DFT results

Calculations on CClN (space group Pmmn) (lattice parameters set to CBrN values) with HSE06+D3 yield a computed direct band gap of 7.397 eV.

Calculations on Ba2CaAs2 (space group Ibam) with MS0 yield a computed direct band gap of 0.946 eV.